First-principles data

crystal & symmetry & case & theory & remark & result \\
\hline
bilayer of GaSe-type GaInTe2 (Te-Ga-In-Te from the bottom) in AbbA AbbA stacking & - & stacking notation starts at the bottom, capitals mark anions & r²SCAN+rVV10 & not checked against measurements & energy difference ΔE from the AbbA BccB stacking order 90.29 meV per unit cell; interlayer distance between facing atomic planes 4.277 Å; potential step (top vacuum minus bottom vacuum) -209.0 mV \\
the reactant complex of the gas-phase ligand exchange Hf(CH3)I3 + Al(CH3)3 → Hf(CH3)2I2 + Al(CH3)2I & - & singlet & PW6B95-D3(BJ)//ωB97X-D3(BJ) & not checked against measurements & enthalpy minus the summed enthalpies of the isolated reactants, all at 298 K -88.8 kJ/mol \\
all-amorphous Al2O3-on-InGaZnO4 stack & - & O vacancy with added H and F (charge +2; 0.1 Å into the amorphous Al2O3 from the interface; nearest its centre are F at 0.6 Å, H at 1.4 Å and Al at 2.0 Å) in a stack & PBEsol on HSE06 geometries & atoms' shifts narrowly missed their lab check; one small model of the interface; includes a wider rearrangement of the stack & initial-state O 1s core-level shift (CLS) in binding energy due to the defect for a single atom at 2.7 Å from its centre (lower in value of 2 inequivalent sites there) -0.04 eV; initial-state O 1s core-level shift (CLS) in binding energy due to the defect for a single atom at 2.7 Å from its centre (higher in value of 2 inequivalent sites there) 0.73 eV; initial-state contribution to the defect-induced Al 2p binding-energy shift of an atom 2.9 Å from the defect's center 0.17 eV; initial-state contribution to the defect-induced O 1s binding-energy shift of an atom 3.0 Å from the defect's center -0.21 eV; initial-state contribution to the defect-induced O 1s binding-energy shift of an atom 3.1 Å from the defect's center 0.73 eV; initial-state contribution to the defect-induced O 1s binding-energy shift of an atom 3.2 Å from the defect's center 0.44 eV \\
O diffusion along the coincidence interface of Ir(111) with TiN(001) & - & matched at 16:11 surface cells, rotated by 4.3°, TiN strained by 3.6% and 0.3% & r2SCAN & this method missed its lab check; an idealized interface & Arrhenius activation energy for diffusion along [-101], including any point-defect formation term 1.85 eV; Arrhenius activation energy for diffusion along [1-21], including any point-defect formation term 1.85 eV; activation energy in the easiest direction minus the bulk value -1.01 eV; segregation-corrected activation energy difference, Qgb + E_seg − Q_bulk (easiest direction) -3.59 eV \\
extra Ir atom in organosilicate glass (SiCOH) with one methyl group to three Si & - & charge state q = -1, electron chemical potential at midgap, average over the cells' most stable sites & PBEsol on r²SCAN geometries & not checked against measurements; the glass is a bond-switching model & solution energy with bulk iridium as the reference state 4.88 eV; solution energy with a gas-phase Ir atom as reference -3.49 eV \\
ordered Hf0.5Zr0.5O2 & Pc, #7 & magnesium–vacancy defect pair (Mg_Hf–V_O), polar orthorhombic phase, Hf and Zr in alternate (001) planes, charge -1, spin 1/2, on the O site with 2 Hf and 1 Zr at a mean 2.11 Å, about C1 symmetry, nucleus: Zr with 6 O at 2.02 to 2.23 Å, with the most spin & HSE06 & the isotropic part is numerically unsure by about 3 MHz; the isotropic part lacks core polarization & ⁹¹Zr principal hyperfine coupling constant of smallest magnitude -77.8 MHz; intermediate-magnitude principal value of the ⁹¹Zr hyperfine tensor -84.3 MHz; zirconium-91 principal hyperfine coupling (largest in magnitude) -117 MHz \\
amorphous In-Zn mixed oxide with a molar In-to-Zn ratio of 1:3 & - & Zn atom (bonded to 5 O; to 4 O without the defect; 3.59 Å from the defect) at interstitial H (charge -1; as H on metal; nearest metals Zn at 1.6 Å, Zn at 1.7 Å, Zn at 2.8 Å, Zn at 3.1 Å and Zn at 3.2 Å) & LAK on r²SCAN geometries & such values missed their lab check; a learned potential made the glass; usually not the lowest form at this charge; includes a lasting rearrangement of the glass & nuclear quadrupole coupling constant C_Q of ⁶⁷Zn -25.8 MHz \\
amorphous 10:1:1 indium-gallium-zinc oxide & - & O atom (bonded to 3 In and 1 Zn; 3.38 Å from the defect) at an O vacancy holding one H (charge +1; as H on metal; the missing O was bonded to 4 In; nearest metals In at 2.1 Å, In at 2.1 Å, In at 2.5 Å, In at 2.9 Å and Zn at 3.7 Å) & HSE06 on r²SCAN geometries & such values missed their lab check; a learned potential made the glass & ¹⁷O QCC (C_Q) -1.74 MHz \\